Relaxed structures from a DFT study of interstitial O near the interface of amorphous HfO2 on amorphous SiO2

They can include metastable forms and reference structures, such as a clean host or a free molecule. Learned potentials proposed many of the starting structures, and made any amorphous part.

A periodic cell (Hf80O301Si70, charge -1, net moment 1 μB), relaxed in HSE06:
451
Lattice="11 11 0 -11 11 0 0 0 24.3671" pbc="T T T"
O -3.972 14.685 0.049
Hf -2.965 7.347 0.122
O 7.028 14.671 0.061
Hf -7.618 10.796 0.209
Hf 3.258 10.768 0.24
Si -2.988 13.396 0.177
Si 7.984 13.356 0.175
Hf -2.98 18.353 0.194
O 0.766 8.675 0.442
O 1.219 3.287 0.548
O 1.181 14.287 0.562
O 0.889 19.807 0.67
Hf -6.654 7.604 0.896
Hf 4.317 7.626 0.878
O 7.021 12.242 0.921
O -3.929 12.279 0.933
O -1.701 2.794 1.054
Hf -0.406 4.612 1.137
O -1.68 13.828 1.07
O -4.736 8.029 1.173
O 6.222 8.016 1.243
Hf -0.219 10.278 1.235
Hf -0.42 15.657 1.161
O -9.258 11.322 1.299
O 1.545 11.272 1.262
O -1.943 8.723 1.356
O -2.289 5.833 1.465
Hf -3.701 10.114 1.452
Hf 7.271 10.088 1.521
O -2.292 16.814 1.514
O -2.019 19.682 1.467
Hf -0.101 21.527 1.474
O -7.416 9.351 1.825
O -6.921 11.951 1.833
O 3.377 9.278 1.862
O 3.936 11.884 1.874
O 9.011 11.14 2.004
O -1.914 11.158 1.954
Hf -8.662 13.178 2.036
Hf 2.202 13.122 2.086
O 0.635 5.876 2.267
O 0.649 16.91 2.284
O 3.457 6.719 2.454
O -6.812 14.43 2.516
O 4.187 14.366 2.501
O 3.437 17.73 2.458
Hf 5.641 12.947 2.705
Hf -5.295 12.996 2.696
O 0.132 1.351 2.868
O 0.215 9.095 2.922
O -5.082 10.849 2.915
O 5.802 10.799 2.922
O 7.362 14.008 2.947
O 0.232 12.602 2.999
O -3.573 14.051 2.996
O 0.193 20.189 3.034
Hf -1.778 1.894 3.114
Hf -1.718 12.909 3.098
O -1.2 4.121 3.196
Hf -3.128 4.972 3.182
Hf 1.655 7.624 3.215
O -3.432 9.13 3.241
O -1.143 15.151 3.236
Hf 1.623 18.667 3.2
Hf -3.064 16.006 3.293
O 1.481 3.462 3.357
Hf -1.645 8.27 3.391
O 7.536 9.192 3.378
O 1.674 14.584 3.41
Hf -7.215 10.507 3.465
Hf 3.69 10.457 3.501
Hf -1.66 19.362 3.473
O -5.047 5.488 3.603
Hf 4.055 5.145 3.688
Hf 3.96 16.06 3.663
O -4.98 16.554 3.667
O 2.543 12.024 3.93
O -8.412 12.072 3.865
Hf 0.369 4.997 4.303
O -2.642 6.648 4.285
O -2.762 11.597 4.339
Hf 0.423 16.03 4.326
O -0.068 7.108 4.398
O -8.214 8.819 4.37
O 8.183 11.628 4.388
O -2.614 17.732 4.38
O -0.057 18.147 4.413
O 2.748 8.764 4.457
O 2.199 5.985 4.553
O -5.648 12.743 4.605
O 5.39 12.686 4.65
O 2.205 17.04 4.598
Hf -4.247 10.072 4.829
Hf 1.139 2.01 4.937
Hf 6.639 10.175 4.885
Hf 1.134 13.016 5.008
O -6.227 10.157 5.137
O -1.004 2.347 5.165
O 4.647 10.199 5.218
O -1.005 13.363 5.207
O 3.88 3.932 5.303
O -1.742 9.069 5.277
O 3.907 14.898 5.334
O -3.38 4.412 5.405
O -4.791 8.154 5.429
O -1.648 20.137 5.4
O 6.152 8.228 5.508
O -10.689 11.2 5.543
O -3.33 15.488 5.471
O 4.488 6.33 5.575
O 4.486 17.293 5.556
Hf -4.463 6.205 5.684
O 0.279 11.21 5.693
O 1.264 3.906 5.781
O 1.289 14.907 5.815
Hf -4.443 17.286 5.768
O -0.847 5.281 5.987
O -0.796 16.323 6.015
Hf -6.828 8.373 6.078
Hf -1.809 11.428 6.102
Hf 9.23 11.376 6.107
Hf -1.173 7.286 6.194
Hf 4.113 8.407 6.164
Hf -1.135 18.313 6.239
Hf -6.543 13.253 6.314
Hf 4.5 13.214 6.378
Hf -1.969 3.614 6.562
Hf 2.735 5.18 6.569
O -8.561 12.698 6.55
O 2.456 12.678 6.627
Hf -1.889 14.66 6.608
Hf 2.783 16.181 6.594
O 7.354 10.648 6.702
O -3.69 10.7 6.674
O -2.945 6.784 7.031
Hf -10.016 10.136 7.039
O 0.431 8.054 7.111
O -8.111 9.672 7.06
O -2.901 17.832 7.103
Hf 0.793 10.091 7.226
O 8.368 12.833 7.185
O -2.662 12.899 7.16
O 0.483 19.129 7.155
O 2.738 9.707 7.31
O 3.134 7.035 7.439
O -6.142 11.588 7.465
O 3.192 18.029 7.481
O 4.919 11.565 7.553
O -5.114 13.915 7.606
O 5.917 13.924 7.629
O -5.929 8.822 7.847
O -1.204 10.371 7.757
O 10.163 10.625 7.811
O 3.405 3.732 7.914
O 5.054 8.8 7.933
O 1.222 5.533 7.99
O -5.163 5.809 8.042
O 0.009 14.074 8.011
O 3.423 14.73 7.957
O 1.24 16.546 7.981
O 0.08 2.979 8.059
O -5.13 16.831 8.066
Hf -4.28 11.998 8.24
Hf 6.788 11.865 8.342
Hf 1.915 2.234 8.512
O -2.166 4.302 8.45
Hf 1.833 13.278 8.497
O -2.182 15.288 8.518
O -9.33 11.196 8.618
O 0.917 11.473 8.685
Hf 1.65 7.428 8.774
Hf -7.203 10.463 8.817
Hf 1.635 18.42 8.792
Hf -3.207 6.089 8.934
Hf 3.909 10.378 8.975
Hf -3.196 17.085 9.002
Hf -0.159 4.625 9.209
O -1.202 6.518 9.243
Hf 5.131 15.042 9.235
Hf -6.129 7.455 9.258
O 8.064 10.38 9.284
Hf -5.886 15.02 9.261
Hf -0.149 15.655 9.257
O -1.18 17.517 9.286
Hf 4.903 7.427 9.373
O 0.414 8.967 9.55
O 3.32 12.32 9.505
O -7.437 12.521 9.507
O -7.877 8.575 9.571
O -4.945 10.527 9.581
O -2.55 12.15 9.624
O -4.086 7.666 9.747
O 3.151 8.494 9.663
Hf -0.906 10.849 9.737
O 0.36 19.87 9.704
O 6.953 7.683 9.81
O 5.75 10.623 9.805
Hf 10.093 10.57 9.821
O 8.524 12.344 9.751
O 3.833 5.802 9.924
O 3.826 16.838 9.952
O -4.948 13.266 10.064
O 5.994 13.282 10.094
O -4.126 4.725 10.193
O -4.125 15.673 10.189
O 1.451 3.591 10.259
O 1.414 14.558 10.289
O 1.078 6.3 10.477
Hf -2.979 13.951 10.545
O 1.106 17.22 10.452
O -1.953 9.302 10.613
Hf 7.929 14.028 10.685
O 0.054 0.964 10.791
O -1.139 3.718 10.887
Hf -0.606 7.713 10.864
Hf -3.985 9.415 10.929
Hf 7.109 9.464 10.94
O -1.11 14.738 10.899
O 4.004 14.642 11.002
Hf -0.578 18.557 11.027
O -0.161 11.957 11.135
O -6.951 14.693 11.083
O -1.776 20.195 11.11
O -5.921 8.399 11.22
O -7.175 10.655 11.237
O 5.109 8.411 11.278
Hf 2.616 5.093 11.45
O 3.672 10.604 11.367
Hf 4.214 12.644 11.375
Hf -6.745 12.707 11.429
Hf 2.649 16.09 11.425
Hf 0.321 2.602 11.783
O -2.033 6.668 11.876
Hf 0.309 13.65 11.933
O -2.091 17.496 11.871
Si -6.863 9.36 12.143
Si 4.145 9.331 12.225
O -3.626 10.886 12.169
O 7.361 10.945 12.19
O -8.598 12.894 12.34
O 2.398 12.952 12.38
O -3.047 13.433 12.404
O 0.337 7.977 12.547
O 7.799 13.505 12.532
O 0.485 18.478 12.657
O 1.035 4.338 12.921
O -3.773 8.218 12.935
O 7.255 8.179 12.933
O -8.115 8.729 12.946
O -5.474 12.603 12.92
O 5.407 12.555 12.926
O 3.464 5.899 13.049
Si -3.915 12.21 13.031
O 3.494 16.93 13.008
O 2.957 8.638 13.086
Si 6.973 12.216 13.09
O 0.929 15.364 13.093
Si -2.621 7.093 13.291
Si -2.654 17.988 13.278
O -5.82 9.763 13.358
O 5.212 9.752 13.414
O 0.27 1.888 13.651
Si -9.206 12.41 13.792
O 0.345 12.887 13.8
O -9.158 10.836 13.937
Si 1.872 12.413 13.853
O 1.989 10.836 13.964
O -3.288 5.897 14.14
Si 0.043 7.652 14.085
Si -4.848 8.716 14.101
Si 6.175 8.656 14.096
O -3.351 16.812 14.134
O -1.356 4.196 14.208
Si 0.057 18.462 14.194
O -1.548 18.71 14.224
Si 0.238 4.591 14.35
O -1.561 7.834 14.274
Si -8.769 9.344 14.308
Si 4.321 6.052 14.399
O 5.369 7.304 14.384
O -5.652 7.366 14.432
Si 2.299 9.342 14.399
Si 4.329 17.086 14.367
O -1.406 15.152 14.513
O 0.423 6.173 14.567
O 7.406 11.924 14.619
O -3.46 11.952 14.563
Si 0.203 15.523 14.569
O 5.099 15.671 14.587
O -5.984 15.602 14.658
O 0.949 8.661 14.948
O -8.29 13.102 14.905
O 0.377 17.085 14.941
O 0.919 19.625 14.894
O 2.825 13.073 14.958
Si -2.576 4.799 15.1
O -3.936 9.431 15.233
Si -2.698 15.818 15.24
O 7.064 9.352 15.255
O -7.681 9.342 15.494
O 3.346 9.33 15.627
O -3.749 3.857 15.725
O 0.691 3.906 15.744
Si -3.237 10.857 15.701
O 3.463 17.302 15.74
O 3.541 6.357 15.807
Si 7.605 10.821 15.754
O -3.851 14.823 15.832
O 0.722 14.783 15.909
Si 5.641 14.963 15.94
Si -5.473 14.867 16.013
O -1.674 10.876 16.175
O 5.021 13.5 16.234
O 9.131 10.881 16.318
O -6.133 13.401 16.273
O -1.833 5.463 16.371
Si -7.692 12.972 16.394
Si 3.506 12.987 16.41
O -2.155 16.712 16.476
O 0.205 1.485 16.794
O 0.452 12.325 16.907
Si -7.636 9.948 16.982
O 6.694 11.197 17.028
O -8.018 11.502 16.955
O 3.375 11.52 17.035
Si 0.821 2.983 17.058
Si 3.396 9.928 17.114
O -3.984 11.272 17.064
Si 4.318 6.22 17.23
Si 0.999 13.853 17.183
O 5.09 15.858 17.196
Si 4.162 17.195 17.201
O -6.045 15.722 17.283
O 2.414 2.925 17.353
O 5.649 7.133 17.391
Si -0.899 11.578 17.423
O 2.602 13.89 17.406
O -5.804 7.395 17.527
O -6.142 9.937 17.478
Si 9.951 11.691 17.459
O 4.781 9.559 17.811
Si -2.121 5.742 17.924
O -3.463 6.564 18.046
O -8.533 9.045 17.967
O 2.316 9.201 18.069
Si -4.786 10.391 18.125
Si -2.02 16.742 18.072
Si 6.156 10.258 18.201
O -1.736 12.731 18.226
O 9.068 12.839 18.215
O 3.036 17.416 18.346
O 0.071 3.519 18.4
O 3.287 6.678 18.382
O -0.903 6.594 18.517
O 7.121 9 18.522
O -0.669 17.501 18.521
Si -4.595 7.517 18.588
O -4.03 9.029 18.568
O -0.605 10.459 18.557
O 10.399 10.677 18.644
O 0.298 14.336 18.566
O -2.145 15.25 18.642
O -2.364 4.375 18.741
Si 6.552 7.489 18.681
O -3.206 17.521 18.78
Si -1.386 3.138 19.025
Si 2.646 18.847 19.043
Si 2.594 7.967 19.095
Si -1.216 14.025 19.059
O -5.024 11.288 19.427
O 5.96 11.16 19.507
O 1.202 7.493 19.671
O 1.273 18.651 19.808
Si -0.344 7.204 19.887
Si -0.267 18.246 19.895
O -5.024 7.063 20.088
O 5.773 7.26 20.07
Si -1.09 10.182 20.077
Si 9.908 10.224 20.124
O -7.261 8.332 20.151
O -1.087 19.615 20.178
O -1.088 8.587 20.294
O 3.505 8.477 20.35
O 8.417 10.748 20.444
O -2.569 10.758 20.356
O -1.384 2.881 20.637
Si -3.974 11.498 20.619
Si 6.999 11.464 20.686
O -1.329 13.853 20.676
O -3.79 13.078 20.787
O 7.166 13.054 20.785
O -0.541 6.127 21.084
Si -6.223 7.51 21.086
Si 4.637 7.625 21.141
O -0.079 10.936 21.098
O -0.494 17.222 21.133
O -0.113 21.882 21.238
Si -2.687 2.832 21.609
Si -2.649 13.851 21.619
O 3.902 6.299 21.697
O 3.955 17.252 21.681
O -4.653 10.912 21.944
O -3.24 4.297 21.978
O 6.322 10.941 22.042
O -3.209 15.319 21.98
O -5.566 8.456 22.246
O 5.378 8.486 22.314
O 1.027 7.499 22.533
O 1.009 1.882 22.587
Si -0.338 6.562 22.636
Si 0.423 11.34 22.572
O 0.979 12.878 22.585
O -5.806 15.249 22.647
Si -10.561 11.349 22.675
O 5.178 15.2 22.681
Si -0.36 17.637 22.695
O 0.994 18.58 22.705
O 2.59 4.134 22.755
O 2.577 15.113 22.777
Si 3.869 5.162 22.86
O 1.717 10.287 22.897
Si 3.865 16.134 22.869
Si -4.831 9.712 22.97
O -9.251 10.315 22.989
O 8.52 13.038 23.024
O -2.449 13.065 23.037
Si -4.331 4.607 23.142
O -1.581 7.426 23.122
Si 6.108 9.731 23.053
Si -4.316 15.635 23.133
O -1.617 18.484 23.171
Si 1.981 2.826 23.496
Si 1.589 8.673 23.452
Si 1.945 13.811 23.516
O -4.227 6.136 23.551
O -4.219 17.155 23.571
Si 1.606 19.73 23.617
O -0.21 5.335 23.688
O -0.587 10.998 23.749
O -0.244 16.383 23.718
O 3.163 8.627 23.819
O -3.465 9.34 23.751
O 7.474 9.35 23.834
O -7.789 8.639 23.851
O 10.496 11.08 23.925
O -7.872 12.848 24.094
O 3.06 12.798 24.113
O -5.68 10.312 24.225
O 3.924 5.937 24.267
O 5.209 10.268 24.3
O 3.919 16.931 24.26

A periodic cell (Hf80O301Si70, charge -2), relaxed in HSE06:
451
Lattice="11 11 0 -11 11 0 0 0 24.3671" pbc="T T T"
O -3.983 14.685 0.042
O 7.032 14.674 0.055
Hf -2.96 7.341 0.159
Hf -7.645 10.778 0.205
Hf 3.327 10.783 0.217
Si -3.025 13.376 0.177
Si 7.991 13.364 0.175
Hf -2.959 18.346 0.185
O 1.213 3.271 0.552
O 0.781 8.77 0.551
O 1.205 14.263 0.561
O 0.834 19.776 0.592
Hf -6.667 7.598 0.893
Hf 4.331 7.625 0.885
O -3.988 12.271 0.919
O 7.031 12.251 0.917
O -1.694 2.798 1.055
O -1.71 13.806 1.06
Hf -0.409 4.617 1.161
O -4.753 8.006 1.188
O 6.246 8.011 1.222
O 1.658 11.274 1.249
Hf -0.43 15.614 1.151
O -9.306 11.286 1.266
O -1.971 8.711 1.394
Hf -0.173 10.435 1.397
O -1.983 19.701 1.434
Hf -0.137 21.458 1.421
O -2.281 5.822 1.493
Hf -3.733 10.087 1.469
Hf 7.276 10.091 1.5
O -2.287 16.818 1.519
O -7.469 9.32 1.825
O -6.973 11.922 1.841
O 3.473 9.302 1.86
O 3.989 11.908 1.868
O -2.007 11.145 1.97
O 9.016 11.143 1.982
Hf -8.73 13.128 2.055
Hf 2.224 13.097 2.08
O 0.646 5.874 2.282
O 0.653 16.842 2.276
O 3.45 6.724 2.45
O -6.834 14.41 2.517
O 4.153 14.381 2.534
O 3.445 17.705 2.456
Hf -5.334 12.974 2.692
Hf 5.652 12.968 2.719
O 0.151 1.367 2.859
O -5.128 10.821 2.92
O 5.845 10.812 2.929
O 0.144 12.353 2.85
O 0.207 9.128 2.987
O -3.614 14.032 2.979
O 7.381 14.02 2.955
O 0.212 20.137 2.996
Hf -1.76 1.892 3.1
Hf -1.757 12.88 3.108
O -1.182 4.113 3.212
Hf -3.105 4.98 3.245
Hf 1.644 7.631 3.228
O -1.178 15.107 3.22
Hf 1.629 18.609 3.21
O -3.467 9.11 3.275
O 7.549 9.157 3.338
Hf -3.085 15.983 3.289
O 1.492 3.453 3.385
Hf -1.659 8.284 3.408
O 1.495 14.421 3.425
Hf -1.647 19.316 3.445
Hf -7.246 10.471 3.472
Hf 3.741 10.462 3.5
Hf 4.035 5.127 3.675
O -5.021 5.505 3.65
Hf 4.01 16.082 3.704
O -5 16.534 3.665
O -8.438 12.032 3.879
O 2.53 11.991 3.907
Hf 0.38 4.991 4.328
O -2.605 6.665 4.323
Hf 0.394 15.967 4.325
O -0.057 7.109 4.406
O -8.213 8.76 4.376
O 2.786 8.768 4.442
O -2.805 11.584 4.358
O 8.204 11.611 4.363
O -2.62 17.701 4.369
O -0.063 18.097 4.393
O 2.202 5.987 4.559
O -5.659 12.722 4.611
O 5.392 12.713 4.643
O 2.19 16.975 4.569
Hf -4.287 10.058 4.849
Hf 6.691 10.126 4.873
Hf 1.149 2.003 4.972
Hf 1.163 12.968 5.04
O -0.988 2.338 5.178
O -6.264 10.139 5.152
O 4.701 10.201 5.223
O -0.982 13.318 5.169
O 3.907 3.937 5.311
O -1.738 9.088 5.299
O 3.848 14.87 5.323
O -1.629 20.107 5.349
O -3.348 4.433 5.411
O -4.82 8.132 5.468
O 6.162 8.193 5.496
O -3.337 15.451 5.465
O 4.473 6.336 5.574
O -10.665 11.183 5.595
O 4.461 17.266 5.576
O 0.292 11.172 5.708
O 1.291 3.909 5.797
Hf -4.479 6.192 5.773
O 1.268 14.877 5.826
Hf -4.46 17.244 5.779
O -0.833 5.273 6.012
O -0.822 16.289 5.995
Hf -6.866 8.355 6.1
Hf -1.801 11.355 6.091
Hf 9.249 11.387 6.082
Hf -1.161 7.279 6.198
Hf 4.135 8.414 6.165
Hf -1.152 18.286 6.215
Hf -6.528 13.25 6.324
Hf 4.56 13.229 6.407
Hf -1.976 3.59 6.594
Hf 2.765 5.189 6.577
O -8.537 12.713 6.555
O 2.472 12.664 6.633
Hf -1.884 14.61 6.603
Hf 2.748 16.155 6.603
O 7.443 10.551 6.676
O -3.699 10.657 6.691
O -2.921 6.797 7.05
O 0.462 8.039 7.115
O -8.163 9.656 7.072
Hf -10.074 10.123 7.136
O -2.643 12.844 7.143
O 8.3 12.819 7.134
O -2.912 17.815 7.091
O 0.441 19.114 7.145
O 2.776 9.742 7.283
Hf 0.815 10.076 7.254
O 3.17 7.042 7.473
O -6.146 11.576 7.471
O 5.836 14.229 7.506
O 3.156 18.019 7.481
O 5.049 11.618 7.605
O -5.093 13.882 7.63
O -1.199 10.335 7.765
O 10.12 10.706 7.848
O 3.425 3.733 7.912
O -5.968 8.846 7.863
O 5.089 8.812 7.94
O 0.07 2.979 8.046
O 1.252 5.521 8.002
O -5.153 5.922 8.022
O -0.003 14.058 8.005
O 3.346 14.749 7.993
O 1.183 16.558 7.963
O -5.144 16.791 8.025
Hf -4.271 11.963 8.241
Hf 1.923 2.25 8.512
O -2.175 4.298 8.471
Hf 6.973 11.573 8.45
Hf 1.831 13.279 8.5
O -2.19 15.255 8.497
O -9.293 11.225 8.642
O 0.904 11.466 8.698
Hf 1.652 7.409 8.792
Hf -7.229 10.469 8.817
Hf 1.606 18.424 8.793
Hf -3.203 6.116 8.955
Hf 3.945 10.389 8.96
Hf -3.216 17.044 8.978
Hf -0.159 4.62 9.212
O -1.189 6.519 9.247
O 7.997 9.974 9.232
Hf 5.131 15.08 9.208
Hf -6.131 7.481 9.278
Hf -5.896 14.97 9.281
Hf -0.167 15.643 9.256
O -1.216 17.483 9.315
Hf 4.867 7.392 9.354
O 3.314 12.302 9.479
O -7.418 12.56 9.512
O 3.142 8.51 9.64
O -7.899 8.576 9.584
O 0.416 8.954 9.556
O -4.934 10.515 9.594
O -2.554 12.132 9.626
Hf -0.905 10.841 9.741
O 8.492 12.355 9.695
O 0.298 19.874 9.657
O -4.082 7.688 9.769
O 3.807 5.775 9.928
O 6.874 7.528 9.889
O 5.74 10.623 9.901
Hf 9.887 10.57 9.855
O 5.978 13.314 10.015
O 3.841 16.85 9.958
O -4.957 13.231 10.104
O -4.14 4.756 10.163
O -4.131 15.623 10.17
O 1.445 3.565 10.257
O 1.405 14.555 10.285
O 1.109 17.216 10.442
O 1.074 6.288 10.494
O -1.949 9.301 10.632
Hf -2.986 13.923 10.563
Hf 7.948 14.015 10.577
O -0.053 0.932 10.823
O -1.125 3.747 10.878
Hf -0.605 7.71 10.873
Hf -3.98 9.422 10.949
Hf 7.096 9.354 10.94
O -1.115 14.706 10.897
O 3.989 14.633 10.994
Hf -0.586 18.551 11.033
O -6.952 14.686 11.123
O -5.923 8.403 11.239
O -7.179 10.655 11.237
O -0.179 11.94 11.154
O -1.774 20.153 11.213
O 5.059 8.374 11.27
Hf 4.26 12.637 11.324
O 3.645 10.605 11.368
Hf -6.748 12.7 11.449
Hf 2.658 16.083 11.412
Hf 2.6 5.071 11.471
Hf 0.283 2.571 11.77
O -2.04 6.676 11.888
Hf 0.325 13.636 11.928
O -2.063 17.449 11.901
O 7.413 10.884 12.148
Si 4.127 9.327 12.209
Si -6.872 9.364 12.151
O -3.632 10.892 12.196
O -8.625 12.865 12.335
O 2.417 12.939 12.361
O -3.069 13.439 12.432
O 7.868 13.455 12.437
O 0.338 7.98 12.554
O 0.488 18.456 12.664
O 1.03 4.328 12.916
O 7.239 8.118 12.934
O -8.13 8.739 12.948
O 5.468 12.534 12.856
O -3.777 8.226 12.955
Si 7.037 12.18 13.009
O -5.491 12.594 12.956
O 3.49 16.921 13.009
O 3.445 5.889 13.067
O 2.948 8.634 13.087
Si -3.927 12.212 13.06
O 0.914 15.347 13.099
Si -2.623 7.101 13.306
Si -2.65 17.951 13.289
O 5.216 9.732 13.388
O -5.834 9.765 13.373
O 0.251 1.9 13.661
Si -9.233 12.402 13.793
Si 1.901 12.413 13.836
O 0.368 12.872 13.797
O -9.208 10.827 13.959
O 2.02 10.84 13.994
Si 0.045 7.653 14.091
Si 6.167 8.635 14.082
Si -4.861 8.718 14.113
O -3.36 16.782 14.148
O -1.363 4.2 14.211
O -3.288 5.91 14.164
Si 0.051 18.436 14.197
O -1.554 18.683 14.241
Si 0.234 4.585 14.34
O -1.558 7.841 14.284
Si -8.793 9.338 14.312
Si 4.305 6.044 14.413
O 5.35 7.295 14.405
O -5.662 7.364 14.435
Si 2.306 9.336 14.403
Si 4.326 17.078 14.366
O -1.416 15.119 14.53
O 0.42 6.168 14.563
O -3.458 11.949 14.59
O 7.438 11.908 14.56
Si 0.192 15.497 14.575
O 5.103 15.667 14.59
O -5.995 15.596 14.674
O -8.3 13.083 14.901
O 2.842 13.095 14.942
O 0.913 19.596 14.905
O 0.951 8.661 14.954
O 0.365 17.059 14.95
Si -2.573 4.804 15.111
O 7.066 9.341 15.229
O -3.956 9.431 15.255
Si -2.707 15.791 15.252
O -7.695 9.344 15.492
O 3.354 9.3 15.631
O -3.743 3.858 15.734
O 0.688 3.908 15.739
Si 7.609 10.816 15.706
Si -3.252 10.853 15.728
O 3.462 17.29 15.742
O 3.524 6.342 15.823
O -3.864 14.804 15.851
O 0.712 14.76 15.918
Si 5.645 14.958 15.941
Si -5.485 14.86 16.028
O -1.694 10.85 16.221
O 5.025 13.497 16.241
O 9.128 10.875 16.297
O -6.148 13.394 16.283
O -1.823 5.462 16.384
Si -7.706 12.962 16.392
Si 3.506 12.986 16.398
O -2.163 16.686 16.485
O 0.195 1.483 16.782
O 0.442 12.305 16.929
Si 0.811 2.981 17.049
Si -7.651 9.942 16.982
O 6.689 11.191 16.978
O -8.029 11.497 16.966
O 3.37 11.511 17.005
Si 3.398 9.922 17.107
O -4.01 11.277 17.083
Si 4.303 6.213 17.244
Si 0.992 13.834 17.192
O 5.094 15.851 17.199
Si 4.166 17.187 17.199
O 2.402 2.92 17.35
O -6.055 15.717 17.3
O 5.63 7.132 17.403
Si 9.944 11.681 17.44
O 2.596 13.871 17.408
O -5.795 7.385 17.52
O -6.158 9.922 17.484
Si -0.91 11.568 17.456
O 4.781 9.568 17.813
Si -2.113 5.736 17.938
O -8.547 9.035 17.965
O -3.448 6.57 18.056
O 2.318 9.204 18.071
Si -4.809 10.385 18.138
Si -2.028 16.737 18.078
Si 6.165 10.267 18.169
O -1.753 12.735 18.231
O 9.064 12.824 18.212
O 3.042 17.409 18.346
O 0.06 3.512 18.392
O 3.271 6.676 18.397
O 7.121 9.004 18.504
O -0.675 17.502 18.511
O -0.894 6.572 18.551
Si -4.593 7.513 18.587
O -4.039 9.028 18.57
O -0.606 10.479 18.618
O 10.397 10.658 18.615
O 0.292 14.322 18.576
O -2.373 4.363 18.741
Si 6.546 7.496 18.681
O -2.147 15.254 18.672
O -3.214 17.524 18.776
Si -1.393 3.126 19.02
Si 2.643 18.838 19.04
Si 2.591 7.977 19.105
Si -1.223 14.019 19.071
O 5.985 11.188 19.464
O -5.059 11.265 19.45
O 1.197 7.527 19.697
O 1.273 18.631 19.804
Si -0.343 7.207 19.915
Si -0.269 18.234 19.89
O -5.028 7.056 20.083
O 5.779 7.275 20.078
O -7.264 8.33 20.143
Si -1.116 10.178 20.127
Si 9.915 10.217 20.102
O -1.08 19.609 20.175
O -1.112 8.578 20.312
O 3.512 8.486 20.352
O -2.605 10.74 20.375
O 8.427 10.746 20.424
O -1.384 2.874 20.632
Si -4.006 11.487 20.638
Si 7.009 11.462 20.662
O -1.34 13.827 20.685
O -3.812 13.069 20.78
O 7.169 13.051 20.791
O -0.508 6.139 21.123
Si -6.227 7.507 21.08
Si 4.634 7.623 21.146
O -0.503 17.198 21.117
O -0.142 10.916 21.191
O -0.102 21.892 21.201
Si -2.683 2.833 21.611
Si -2.666 13.831 21.619
O 3.891 6.296 21.689
O 3.951 17.249 21.669
O -3.235 4.3 21.973
O -4.679 10.917 21.973
O 6.323 10.908 22
O -3.211 15.305 21.973
O -5.571 8.452 22.238
O 5.37 8.472 22.332
O 1.002 1.879 22.581
O 1.013 7.534 22.627
Si -10.564 11.343 22.649
Si 0.412 11.351 22.64
O 0.985 12.883 22.585
O -5.806 15.256 22.634
Si -0.336 6.579 22.677
O 5.186 15.207 22.672
Si -0.347 17.602 22.682
O 1.016 18.533 22.663
O 2.591 4.125 22.765
O 2.58 15.115 22.765
Si 3.865 5.161 22.858
O 1.712 10.303 22.931
Si 3.867 16.133 22.86
Si -4.845 9.699 22.985
Si 6.14 9.714 23.037
O -9.26 10.298 22.951
O -2.486 13.039 23.035
O 8.529 13.043 23.024
Si -4.325 4.615 23.14
O -1.594 7.429 23.142
Si -4.316 15.634 23.124
O -1.593 18.463 23.163
Si 1.977 2.813 23.5
Si 1.569 8.716 23.544
Si 1.967 13.805 23.507
O -4.222 6.14 23.556
O -4.2 17.155 23.555
Si 1.597 19.707 23.568
O -0.211 5.343 23.715
O -0.244 16.347 23.706
O -7.805 8.628 23.837
O 3.164 8.647 23.849
O -3.48 9.327 23.764
O 7.511 9.336 23.802
O -0.553 11.069 23.87
O 10.477 11.061 23.882
O -7.883 12.817 24.076
O 3.108 12.801 24.068
O -5.707 10.271 24.244
O 3.916 16.93 24.249
O 3.931 5.942 24.259
O 5.279 10.277 24.3
